Calculated properties

| formula | space group | system | functional | remark | result |
|---|---|---|---|---|---|
| tetragonal As2 Rh4 Sr1 | P42/mnm | - | r²SCAN | - | electron–phonon coupling constant λ 0.34; percentage of the electron-phonon coupling constant λ from the three lowest branches 9 %; superconducting T_c 0.00 K; anisotropic superconducting transition temperature 0.00 K; Sommerfeld constant γ including the electron-phonon factor (1 + λ) 12 mJ/(K² mol of formula units); density of states at the Fermi level for both spins 0.52 per eV per atom |
| orthorhombic Al1 In1 O4 Zn1 | Cmcm | - | r²SCAN | - | specific heat at constant volume at 298 K 0.476 J/(g K) |
| As2Te5 | C2/m | holes | r2SCAN + SOC | The undoped crystal's own electrons and holes change the coefficient by 10 μV/K or more up to 10²⁰ per cm³ at 300 K, up to 10²⁰ at 600 K and up to 10²¹ at 900 K, and the second set's often at heavier doping and lower temperature too. Those values, of which some even have their sign reversed, hang on the overlap, and on giving electrons and holes the same relaxation time. r2SCAN can close a real gap. HSE06 gives these bands no gap | thermoelectric power at 600 K and a carrier density of 1e+18 cm⁻³ -3 μV/K; thermoelectric power at 600 K and a carrier density of 1e+19 cm⁻³ 5 μV/K; thermoelectric power at 600 K and a carrier density of 1e+20 cm⁻³ 62 μV/K; thermoelectric power at 600 K and a carrier density of 1e+21 cm⁻³ 67 μV/K |
| orthorhombic P2 S6 Tl2 | Immm | electron transport | r2SCAN + SOC | - | highest power factor normalised by the relaxation time at 300 K 13 ×10¹⁰ W/(m K² s); highest power factor normalised by the relaxation time at 600 K 23 ×10¹⁰ W/(m K² s); highest power factor normalised by the relaxation time at 900 K 28 ×10¹⁰ W/(m K² s) |
| La3Ni4Si4 | Immm | - | r²SCAN | - | temperature coefficient of resistance (TCR) at 300 K 0.36 % per K; volume resistivity at 77 K 12 micro-ohm cm; lowest 8 nm nanowire resistivity among the three axes at 300 K 72 micro-ohm cm; current-weighted average electron MFP ⟨ℓ⟩ at 300 K 2.7 nm; Drude scattering time τ at 300 K 6.4 fs; electronic thermal conductivity from the Wiedemann–Franz law at 300 K 10 W/(m·K) |
| monoclinic C2 O4 Tl2 | P21/c | hole carriers | HSE06 + SOC | - | thermoelectric power at 600 K and a carrier density of 1e+18 cm⁻³ 720 μV/K; thermoelectric power at 600 K and a carrier density of 1e+19 cm⁻³ 522 μV/K; thermoelectric power at 600 K and a carrier density of 1e+20 cm⁻³ 327 μV/K; thermoelectric power at 600 K and a carrier density of 1e+21 cm⁻³ 150 μV/K |
| tetragonal Ga1 Pt2 Sb1 Zr2 | I-42d | - | r²SCAN | signs depend on the cell's orientation | piezoelectric modulus e14 -0.21 C/m2; piezoelectric modulus e36 -0.18 C/m2 |
| monoclinic As1 P3 | Cm | - | HSE06 + SOC | - | thermopower of the undoped material at 300 K assuming DOS-proportional scattering -488 μV/K; thermopower of the undoped material at 600 K assuming DOS-proportional scattering -168 μV/K; thermopower of the undoped material at 900 K assuming DOS-proportional scattering -71 μV/K |